Computed values

compound, space group, case, method, remark, γ_surf [J m-2]
(010)-oriented GeSi₂N₄ surface, P2₁/m, 4.4 Å thick film, DFT-LDA, doubtful: it includes the strain energy of another functional's geometry, 2.98